Calculations on Hf3VMoC5 (hafnium vanadium molybdenum carbide) [#8] with r²SCAN yield a formation enthalpy of -0.72 eV per atom. Calculations on intermetallic ZrTaPt8 [#65] with PET-OMAD-S (machine-learned potential) yield a formation enthalpy of -0.36 eV per atom. With r²SCAN, we obtain for tantalum disulphide [#205] (remark: doubtful: it includes the strain energy of another functional's geometry) a formation enthalpy of -0.76 eV per atom. In experiments on TaS2 (phase not stated), the formation enthalpy is -354 kJ/mol (298.15 K). Calculations on intermetallic TaCo4 [#87] with MACE-MPA-0 (machine-learned potential) (remark: doubtful: it relaxed to a cell whose proportions differ from the given one's by over 8%) yield a formation enthalpy of -0.07 eV per atom. Calculations on intermetallic Ca2LaAg2In7 [#166] with AM05 (remark: doubtful: it includes the strain energy of another functional's geometry) yield a formation enthalpy of -0.33 eV per atom. Calculations on Ti3SiC [#221] with rSCAN (remark: doubtful: it includes the strain energy of another functional's geometry) yield a formation enthalpy of -0.67 eV per atom. With HSE06, we obtain for Hg5ZnS3Se3 [#156] (remark: doubtful: it includes the strain energy of another functional's geometry) a formation enthalpy of -0.34 eV per atom. With PBEsol, we obtain for intermetallic CeZnCd [#194] a formation enthalpy of -0.21 eV per atom. With rVV10, we obtain for MnGeSe4 [#12] a formation enthalpy of -0.28 eV per atom. Calculations on intermetallic Co3Cu2 [#166] with HSE06 (remark: doubtful: it includes the strain energy of another functional's geometry) yield a formation enthalpy of 0.01 eV per atom. With rVV10, we obtain for CaAuF5 (calcium gold fluoride) [#2] (remark: doubtful: it includes the strain energy of another functional's geometry) a formation enthalpy of -2.36 eV per atom. With LDA, we obtain for intermetallic TaPt5 [#12] a formation enthalpy of -0.56 eV per atom. With PET-OMat-S (machine-learned potential), we obtain for YSc2BN4 [#47] a formation enthalpy of -0.91 eV per atom. Calculations on intermetallic CrGa [#227] with HSE06 yield a formation enthalpy of -0.01 eV per atom. Calculations on CrRu2ZnN (chromium ruthenium zinc nitride) [#123] with HSE06 (remark: doubtful: it includes the strain energy of another functional's geometry) yield a formation enthalpy of -0.13 eV per atom. Calculations on In5P2Sb3 [Imm2] with rMS-RPBEl yield a formation enthalpy of -0.12 eV per atom. With SOGGA, we obtain for LiAg2SbSe4 [I-4] a formation enthalpy of -0.25 eV per atom. Calculations on Ti4CrN4 [I4/m] with BEEF-vdW yield a formation enthalpy of -1.37 eV per atom. With RPA@r²SCAN, we obtain for intermetallic CaHf2Pt3 [#123] a formation enthalpy of -1.00 eV per atom. Calculations on AgAuAl2O4 (silver gold aluminum oxide) [#187] with PBEsol yield a formation enthalpy of -1.98 eV per atom. Calculations on Sr2TiIrO6 [C2/m] with HSE06 yield a formation enthalpy of -2.45 eV per atom. Calculations on intermetallic Ti6Fe5Al [#71] with PBEsol yield a formation enthalpy of -0.40 eV per atom. With PBEsol, we obtain for Li2PbGeSe4 [I-42m] a formation enthalpy of -0.71 eV per atom. With PET-OMAD-S (machine-learned potential), we obtain for AgScSeS [R3m] a formation enthalpy of -1.14 eV per atom.